Simulation summary

Q: What does r2SCAN with semicore states give for an O atom (bonded to 3 In at 2.02 to 2.12 Å) in amorphous InGaZnO$_4$ with a low mass density of 4.75 g cm⁻³ (sample 4, generated by quenching, no defect introduced) (remark: such values missed their lab check; a learned potential made the glass)?
A: The oxygen-17 quadrupolar coupling C_Q is 5.97 MHz.